SCAN+rVV10 gives monoclinic HfNb (P21/m) a volume of 19.4 Å³/atom.
HSE06 hybrid DFT predicts that CaSnSSe (Pmm2) has a mean electron effective mass of 0.19 m_e.